Simulation summary

Crystal; Symmetry; System; Functional; Remark; Result
hexagonal tantalum disilicide; No. 180; freestanding 0.87 nm thick membrane with (0001) surface orientation, made, 4-layer slab at 300 K, current in the [11-20] direction; PBEsol on rescaled r2SCAN geometries; not checked against measurements; "conductance per unit width in the ballistic limit (Fermi energy shifted by -0.2 eV) 6.71 G₀/nm; conductance per unit width in the ballistic limit (Fermi energy shifted by -0.1 eV) 6.52 G₀/nm; conductance per unit width in the ballistic limit (Fermi energy shifted by +0.1 eV) 6.95 G₀/nm; conductance per unit width in the ballistic limit (Fermi energy shifted by +0.2 eV) 6.84 G₀/nm"
formation of MoN* and PF3* from MoN(PF3)* on the Mo/N-terminated (001) facet of β-phase Mo2N; -; -; rev-vdW-DF2; "this method puts whole depositions too far uphill; a ligand is bound by another atom than usual"; reaction energy with each species adsorbed separately 0.09 eV
amorphous indium gallium zinc oxide with an atomic ratio of In:Ga:Zn = 4:1:1; -; free of defects; LAK on r2SCAN geometries; "such values missed their lab check; a learned potential made the glass"; "average magnitude of the ¹⁷O quadrupole coupling constant C_Q (mean of 7 melt-quenched structures) 3.05 MHz; mean absolute ¹⁷O quadrupolar coupling constant C_Q (minimum of 7 quenched samples) 2.80 MHz; maximum over 7 quenched structures of the average absolute quadrupolar coupling C_Q for ¹⁷O 3.33 MHz; 1σ configurational spread of the mean ¹⁷O quadrupole coupling magnitude C_Q among 7 quenched configurations 0.17 MHz; mean size of the quadrupole coupling C_Q of ⁶⁷Zn, mean over 7 quenched samples 22.6 MHz; lowest average absolute ⁶⁷Zn quadrupole coupling constant C_Q of 7 quenched models 17.5 MHz"
amorphous In-Zn-O with In:Zn = 2:1; -; "Zn atom (neighbours O at 1.93, 2.04 and 2.11 Å; H at 1.70 Å; nearest metal Zn at 2.73 Å; 1.7 Å from the defect) at an O vacancy holding one H (charge +1; as H on metal; the missing O was bonded to 1 In and 2 Zn; nearest metals Zn at 1.9 Å, In at 1.9 Å, Zn at 2.4 Å, In at 3.4 Å and In at 3.5 Å)"; r2SCAN; "not checked against measurements; a learned potential made the glass; without the cell's charged background, about 0.2 eV higher per unit of positive charge; with the core hole its sign may differ"; "initial-state ΔBE(Zn 1s) vs. the Zn mean in the defect-free film 1.12 eV; initial-state ΔBE(Zn 1s) vs. the same atom without the defect 0.87 eV"
Pca2_1 ZrO2:Sr with 3.12% Sr on the cation sublattice and 1.56% compensating plus 3.12% uncompensated V_O on the O sublattice; -; stress-free, one SQS (Zr31SrO61), homogeneous switching, polar layers become spacers and spacers become polar; HSE06 on r2SCAN+rVV10 geometries; -; theoretical E_gap (at the transition state) 1.9 eV
reaction Sc(CH3C(O)CHC(CH2)O)(acac)* → Sc(acac)* + CH3C(O)CHC(CH2)O* on Sc/Si-terminated ScSi(010) (axes c < a < b); -; acac: acetylacetonate; r2SCAN+rVV10//rev-vdW-DF2; "the same calculation in rev-vdW-DF2 missed its lab check; only an estimate, as no saddle converged"; activation energy (Ea) relative to the adsorbed reactant state 2.45 eV
HF attack on an Al(OH)2(H2O)-NH2 cluster representing AlN with Al–N bond rupture in aqueous medium; -; 3 additional explicit water molecules, 1 M etchant, pathway in which the metal first binds the incoming group; r2SCAN-D4/SMD//B3LYP-D4; "this method missed its lab check; includes the metal's uptake of water; the metal may hold too few waters"; "free energy of the pre-reaction complex with respect to the isolated reactants at 25 °C -9.9 kJ mol⁻¹; Gibbs free energy difference ΔG at 25 °C of transition state 1 (Al-F formation accompanied by H transfer) with respect to the sum of the isolated reactants 16.1 kJ mol⁻¹; G_rel of the intermediate after coordination of a new non-water ligand to the metal and before bond cleavage (25 °C, reference: separated reactants) -40.1 kJ mol⁻¹; ΔG‡(TS2) with respect to the separated reactants for Al–N bond scission at 25 °C -6.8 kJ mol⁻¹; ΔGPC relative to isolated reactants (T = 25 °C) -52.2 kJ mol⁻¹"
product complex for the gas-phase ligand-exchange reaction Ta(CH3)2I3 + Al(CH3)3 → Ta(CH3)3I2 + Al(CH3)2I; -; S = 0; ωB97X-D3(BJ); -; "d(Al–I) for the bond formed by the reaction 2.61 angstrom; Al-I Mayer bond order (bond formed by the reaction) 0.66"
clean Cu2O(111) surface; -; "Cl atom (in C3H7Cl2Si; bonded to Si, and to Cu of the surface) of reacted Si(nPr)Cl3 (split into C3H7Cl2Si (on Cu and O) and Cl (on Cu)), θ = 0.81 nm⁻²"; r2SCAN+rVV10; "another termination may be more stable; the surface is metastable, as it has a lower form; includes a rearrangement of the slab; other products may be lower"; "r(Cl-Si) 2.15 angstrom; Cl–Cu bond length to the surface 2.23 angstrom; vertical offset Δz from the highest non-H atom of the pre-adsorption surface 1.5 angstrom"
capacitor stack at 0 V (film: wurtzite AlN (0001), both electrodes: Ru (0001)); -; 8 cation planes thick, hcp Ru strained to fit the film, abrupt single-domain model, with 1 N added for each outermost cation at its top interface, polarized away from the top interface; RPBE on r2SCAN+rVV10 geometries; not checked against measurements; out-of-plane electric field in the film (negative when opposite to the polarization) -0.3 MV/cm
I-covered Ir(100) at a coverage of 10.2 I atoms/nm², starting from the clean surface; -; reaction I(g) → I(surface), lateral cell area of 1.18 nm²; RPBE//r2SCAN+rVV10; "r2SCAN+rVV10 missed its lab check; a rebuilt layer, which a real surface needn't reach"; avg. reaction energy, zero to current coverage -1.76 eV
layered hexagonal GaN co-doped with 8.33 cat% Zn and 8.33 cat% Si, held flat; -; wz (0001) in-plane lattice, ε∥ = -2%, 1 SQS, Ga40Zn4Si4N48; LDA; not checked against measurements; "unit-cell parameter a 3.075 angstrom; c lattice parameter 5.309 angstrom"